| formula | case | method | deformation energy of the surface [eV] | deformation energy of the adsorbate [eV] | interaction energy of the deformed adsorbate and surface [eV] | adsorption energy contribution from nonlocal vdW correlation [eV] |
|---|---|---|---|---|---|---|
| AlMeCl2 adsorbed on bare monoclinic HfO2(-111) | coverage 0.76 per nm², intact | r2SCAN+rVV10 | 0.83 | 0.92 | -5.19 | -0.42 |
| SF6 adsorbed on Si(111), with one Cl on each top Si atom | coverage 0.87 per nm², intact | r2SCAN+rVV10 | 0.00 | 0.00 | -0.19 | -0.14 |